At the r2SCAN+rVV10 on rescaled r2SCAN geometries level, O bound to the Nb vacancy in Nb4N3 (I4/mmm) (minimum-energy site among the crystallographically distinct Nb positions) (remark: not checked against measurements; the lowest interstitial has a host atom off its site, which may take a high barrier to reach; in the undisturbed crystal it would dissolve less, bind to vacancies more strongly and perhaps move faster) shows a log10 of the vacancy concentration per host atom required to trap 50% of the O at 100 °C of -19.7, a log10 of the vacancy concentration per host atom required to trap 50% of the O at 400 °C of -10.8 and a log10 of the vacancy concentration per host atom required to trap 50% of the O at 800 °C of -6.7.